| Compound | Symmetry | Case | Functional | Remark | Result |
|---|---|---|---|---|---|
| bare Ge(100), with buckled dimers (p(2×2)) | - | band of the C-H stretch of CH3 bonded to N (the lower in wavenumber of 2 such; one mode per cell) at the reacting site after the step SiMe3(NMe2) → SiMe3* + NMe2*, 1.3 nm² cell | rev-vdW-DF2 | not checked against measurements; the product may have lower forms | infrared intensity (per cell, field normal to the surface) 0.0 km/mol |
| the aqueous cleavage of the Ge-O bond of Ge(OH)3-OSiH3 (a cluster model of SiGe's oxide) by water | - | 1 further explicit water, in pure water, associative path | ωB97M-V/SMD//B3LYP-D4 | this method missed its lab check; in ωB97M-V/SMD it lies below a neighboring minimum, so is no barrier from that side | Gibbs energy of the first transition state relative to the separated reactants (Ge-O forms, 25 °C) 30.2 kJ/mol |
| GaF3(01-12) (6-fold coordinated site) | - | ligand transfer F* + SiHCl(CH3)2 → Cl* + SiHF(CH3)2, which hands Cl to a top Ga atom (originally bonded to 6 F), 2.01 nm^2 surface supercell | RPBE//r2SCAN+rVV10 | r2SCAN+rVV10 missed its lab check on barriers; a lower path may exist | activation barrier (from the adsorbed state) 0.78 eV; transition-state energy (relative to the separated reactants) 0.66 eV; reverse barrier (from the adsorbed products) 1.33 eV |
| 3C-carborundum | - | Zr in an interstitial position, in the lowest-energy configuration along its migration path | HSE | a rival form or path lies close; not checked against measurements | relaxation volume (charge +2, Fermi level at the valence band top) 18.8 Å³; relaxation volume (charge +2, Fermi level at the conduction band bottom) 17.9 Å³ |
| clean Si-Co-Si trilayer-terminated CoSi2(111) | - | Cl atom (bonded to Mo, and to Si of the surface; one of 2 alike) of intact adsorbed MoCl5, θ = 0.91 nm⁻² | r2SCAN ΔSCF on r2SCAN+rVV10 geometries | not checked against measurements; at best metastable, as a reacted form is lower | core-level Cl 2p3/2 binding-energy shift (relative to Cl bonded to H in gaseous HCl, after adding the adsorbate-free surface's work function) -3.17 eV; initial-state part of the Cl 2p3/2 shift (relative to Cl bonded to H in gaseous HCl, after adding the adsorbate-free surface's work function) 0.96 eV; final-state (screening) part of the Cl 2p3/2 shift (relative to Cl bonded to H in gaseous HCl, after adding the adsorbate-free surface's work function) -4.13 eV |
| α-cristobalite SiO2(101) with 4.9 single silanols per nm² | - | band of the rock of CH3 bonded to Hf (the higher in wavenumber of 2 such; one mode per cell) at the reacting site after the step O-H* + Hf(MeCp)2Me(OMe) → O-Hf(MeCp)2Me* + MeOH, 1.6 nm² cell | r2SCAN+rVV10 | such values missed their lab check in r2SCAN+rVV10; the product may have lower forms | harmonic wavenumber 761 cm-1; harmonic wavenumber with D in place of H 570 cm-1 |
| H interstitial in low-density amorphous InGaZnO4 (5.24 g/cm³) | - | realization no. 8 of the 168-atom cell | HSE | a learned potential made the glass; the activation energy is too high, to judge by measurements | long-range migration barrier from the deepest site (charge +1) 1.38 eV |
| bare W(110) | - | band of the bend of CH bonded to two C and W (the 5th highest in wavenumber of 7 such; one mode per cell) at the reacting site after the step aniline → NHPh* + H* (aniline dissociates at a bond to H), 1.1 nm² cell | r2SCAN+rVV10 | the product may have lower forms | share of the named motion in the band 67 % |
| h-boron nitride | No. 194 | substitutional Mg impurity at the B site adjacent to a N-on-B antisite defect, in the +1 charge state, C1 point group, lattice fixed at experiment | GGA-PBEsol | - | bond length N-N (the shortest at the defect) 1.278 Å |
| Ta2N (tantalum heminitride) | No. 162 | bound S–vacancy pair, with the vacancy on the N site,, energetically preferred N site, S adjacent to 6 Ta, includes forming the vacancy, S2 gas as the sulfur source, removed atom going to pure nitrogen | r²SCAN | not checked against measurements | solution energy (without zero-point energy) 2.83 eV; solution energy (with zero-point energy) 2.90 eV |
| CdTe | F-43m | In on Cd's site at the Cd core of the 30° Shockley partial, Burgers vector 1/6⟨112⟩, line along ⟨110⟩, glide plane (111), core structure: glide set, unreconstructed, one defect per 18.5 Å of line | r²SCAN | - | distance from In to its nearest atom (at the core, charge +1) 2.80 Å; Löwdin charge of In (at the core, charge +1) 0.18 e; distance of its best site from the core's centre (charge +1) 6.4 Å; excess Voronoi volume of its best site in the clean core (charge +1) -1.2 % |
| rutile-type TiO2(110) slab with 5.2 HBr per nm² adsorbed on its originally bare surface | - | removal of one surface atom as H2O(g), 1.15 nm^2 surface supercell | rev-vdW-DF2//r2SCAN+rVV10 | not checked against measurements; a rebuilt layer, which a real surface needn't reach; an upper bound; sensitive to the slab's thickness | removal energy (at the easiest site found, with any ligands taken from the surface) 0.94 eV |
| gaseous TiCl3(OCH2CF3) | - | name: trichloro(2,2,2-trifluoroethoxo)titanium | G0W0@ωB97X-D3(BJ)//ωB97X-D3(BJ) | not checked against measurements | binding energy of occupied level 19 (counted from the highest, with levels of like energy grouped) 25.5 eV; binding energy of occupied level 20 (counted from the highest, with levels of like energy grouped) 32.2 eV; binding energy of occupied level 21 (counted from the highest, with levels of like energy grouped) 38.7 eV |
| gaseous MnCp(CO)2(CNMe)⁻ | - | anion of: dicarbonyl(cyclopentadienyl)(methyl isocyanide)manganese | ωB97M-V//ωB97X-D3(BJ) | the ion is at best metastable | ground-state spin multiplicity 2 |
| aminated (001) surface of monoclinic HfO2 with 3.8 bridging NH2 and 3.8 bridging OH groups per nm² | - | surface O atom (bonded to 2 Hf; accepting an H bond from N; 0.9 Å below the adsorbate-free surface's top heavy atom) beside reacted Sn(NMe2)4 (turned into C8H25N4Sn (with H from the slab, on Hf and N)), θ = 0.95 nm⁻² | r2SCAN+rVV10 | the surface is metastable, as it has a lower form; other products may be lower | shortest bond length O-Hf 1.98 Å; longest bond length O-Hf 2.08 Å; hydrogen-bond length from H to its acceptor (accepted from N) 1.75 Å |
| ordered Mg0.5Zn0.5O | No. 26 | substitutional Au impurity at the Mg site, ordered alloy | HSE | - | distance from the Au atom to its nearest neighbour, O (charge -1) 2.04 Å; displacement of the Au atom from the lattice site (charge -1) 0.75 Å |